Computed values

[HSE06 hybrid DFT] InSSc2(11-20) (space group R3m), 8.8 Å film: mean density of states in a window of roughly ±0.2 eV centred on E_F = 0.510 states/eV per atom